Calculated properties

## triclinic Mn₃Ca₄SbO₁₂ [#2], 121Sb Mössbauer parameters
DFT (r2SCAN) results
Sb isomer shift relative to InSb: 8.16 mm/s
quadrupole coupling eQV_zz at the Sb site: 0.42 mm/s
electric field gradient V_zz at Sb: -0.97 ×10²¹ V/m²
η of the EFG at Sb: 0.83

## triclinic Ag₁₃Sb₂ [#2], 121Sb Mössbauer parameters
DFT (r2SCAN) results
Sb isomer shift relative to InSb: -1.35 mm/s
quadrupole coupling eQV_zz at the Sb site: -2.01 mm/s
electric field gradient V_zz at Sb: 4.59 ×10²¹ V/m²
η of the EFG at Sb: 0.67

## monoclinic SbF₅ [#15], 121Sb Mössbauer parameters
r²SCAN+rVV10 results
Sb isomer shift relative to InSb: 9.05 mm/s
quadrupole coupling eQV_zz at the Sb site: -14.72 mm/s
electric field gradient V_zz at Sb: 33.6 ×10²¹ V/m²
η of the EFG at Sb: 0.01

## orthorhombic CrTiSb [#62], 121Sb Mössbauer parameters
DFT (r2SCAN) results
Sb isomer shift relative to InSb: 2.51 mm/s
quadrupole coupling eQV_zz at the Sb site: 1.41 mm/s
electric field gradient V_zz at Sb: -3.21 ×10²¹ V/m²
η of the EFG at Sb: 0.40

## tetragonal AuPd₇Sb₂ [#139], 121Sb Mössbauer parameters
DFT (r2SCAN) results
Sb isomer shift relative to InSb: 1.42 mm/s
quadrupole coupling eQV_zz at the Sb site: 3.59 mm/s
electric field gradient V_zz at Sb: -8.18 ×10²¹ V/m²
η of the EFG at Sb: 0.00

## tetragonal ZnPd₇Sb₂Te₂ [#139], 121Sb Mössbauer parameters
DFT (r2SCAN) results
Sb isomer shift relative to InSb: -0.31 mm/s
quadrupole coupling eQV_zz at the Sb site: 8.43 mm/s
electric field gradient V_zz at Sb: -19.2 ×10²¹ V/m²
η of the EFG at Sb: 0.00

## hexagonal NbNi₂Sb [#194], 121Sb Mössbauer parameters
DFT (r2SCAN) results
Sb isomer shift relative to InSb: 3.33 mm/s
quadrupole coupling eQV_zz at the Sb site: -0.14 mm/s
electric field gradient V_zz at Sb: 0.33 ×10²¹ V/m²
η of the EFG at Sb: 0.00

## cubic BiNi₄Sb₁₂ [#204], 121Sb Mössbauer parameters
DFT (r2SCAN) results
Sb isomer shift relative to InSb: -1.83 mm/s
quadrupole coupling eQV_zz at the Sb site: -4.92 mm/s
electric field gradient V_zz at Sb: 11.2 ×10²¹ V/m²
η of the EFG at Sb: 0.91

## monoclinic CsSbBr₆ [#12], 121Sb Mössbauer parameters
r²SCAN+rVV10 results
Sb isomer shift relative to InSb: 2.63 mm/s
quadrupole coupling eQV_zz at the Sb site: -1.17 mm/s
electric field gradient V_zz at Sb: 2.68 ×10²¹ V/m²
η of the EFG at Sb: 0.10

## trigonal Pd₂LaBaSb₂ [#164], 121Sb Mössbauer parameters
r²SCAN+rVV10 results
Sb isomer shift relative to InSb: 1.69 mm/s
quadrupole coupling eQV_zz at the Sb site: 6.60 mm/s
electric field gradient V_zz at Sb: -15.1 ×10²¹ V/m²
η of the EFG at Sb: 0.00

## monoclinic Pu₄Sb₂AsN₂ [#12], 121Sb Mössbauer parameters
DFT (r2SCAN) results
Sb isomer shift relative to InSb: 0.46 mm/s
quadrupole coupling eQV_zz at the Sb site: 3.16 mm/s
electric field gradient V_zz at Sb: -7.21 ×10²¹ V/m²
η of the EFG at Sb: 0.37

## orthorhombic Pd₆Mg₅Sb [#65], 121Sb Mössbauer parameters
DFT (r2SCAN) results
Sb isomer shift relative to InSb: 2.11 mm/s
quadrupole coupling eQV_zz at the Sb site: -1.04 mm/s
electric field gradient V_zz at Sb: 2.38 ×10²¹ V/m²
η of the EFG at Sb: 0.43

## rhombohedral Cd₂TmSbO₆ [#146], 121Sb Mössbauer parameters
DFT (r2SCAN) results
Sb isomer shift relative to InSb: 8.22 mm/s
quadrupole coupling eQV_zz at the Sb site: -0.10 mm/s
electric field gradient V_zz at Sb: 0.23 ×10²¹ V/m²
η of the EFG at Sb: 0.00

## monoclinic La₄GeSbTe₂ [#10], 121Sb Mössbauer parameters
r²SCAN+rVV10 results
Sb isomer shift relative to InSb: 1.16 mm/s
quadrupole coupling eQV_zz at the Sb site: -0.91 mm/s
electric field gradient V_zz at Sb: 2.07 ×10²¹ V/m²
η of the EFG at Sb: 0.61

## Ag2BiSbS4 [Imma], 121Sb Mössbauer spectrum
DFT (r2SCAN) results
Sb isomer shift relative to InSb: -8.43 mm/s
quadrupole coupling eQV_zz at the Sb site: 0.50 mm/s
electric field gradient V_zz at Sb: -1.14 ×10²¹ V/m²
η of the EFG at Sb: 0.34

## tetragonal Na₂FrSbS₄ [#121], 121Sb Mössbauer parameters
r²SCAN+rVV10 results
Sb isomer shift relative to InSb: 2.89 mm/s
quadrupole coupling eQV_zz at the Sb site: 0.18 mm/s
electric field gradient V_zz at Sb: -0.41 ×10²¹ V/m²
η of the EFG at Sb: 0.00